crystal, space group, case, functional, remark, result
Cd2ZnS3, "Cm, #8", "neutral point defect V_Zn (site 2 of 2), calculated in a cell of 36 atoms", r²SCAN+D3(BJ), "doubtful: the moment doesn't fit the electron count, so bands are partly filled on this k-mesh", net magnetic moment of the simulation cell (spin only) 1.458 μB; largest single-site spin moment (m_max) 0.215 μB
Li2PbGeSe4, "I-42m, #121", "neutral point defect Pb_Se, 32-atom supercell, elemental reference states", DFT-LDA, doubtful: it includes the strain energy of another functional's geometry, E_f 2.1 eV